With PET-OMat-S (machine-learned potential), we obtain for vanadium at the Ta position in trigonal TaZrS2Te2 (P3m1, #156) (1-in-4 replacement) (remark: doubtful: it includes the strain energy of another functional's geometry) a ΔE_sub of 0.03 eV.

Calculations on an O_N center in tetragonal SnCaN2 (I-42d, #122) (1-in-16 replacement) with r2SCAN meta-GGA yield a ΔE_sub of -1.99 eV.